With r2SCAN, we obtain for the complex formed by a substitutional boron impurity at the gallium site and a substitutional indium impurity at the gallium site in GaN (gallium mononitride) (charge +1, C1 symmetry, local vibrational mode: the highest of 9) an isotopic shift Δν in the harmonic approximation (¹⁰B relative to ¹¹B at the B atom of the defect) of 32.0 cm^-1 and an isotopic shift in harmonic frequency on replacing ¹⁴N with ¹⁵N at a site 1.51 Å from the defect's B of -6.0 cm^-1.